Computed values

Within HSE06, the (11-20) surface of Pb2CdSnTe4 [R3m] (6.7 Å film) is found to have a surface energy of 0.33 J/m2.
Within r2SCANh, InN is found to have a theoretical widest gap near the Fermi level of 0.643 eV and a theoretical gap between filled and empty levels of 0.643 eV. Experiment gives it a band gap of 0.7 eV (300 K, direct).